First-principles data

| crystal | symmetry | method | V/N [A^3/atom] |
|---|---|---|---|
| Zn4Sn3GeN8 | P1 | r2SCAN meta-GGA | 13 |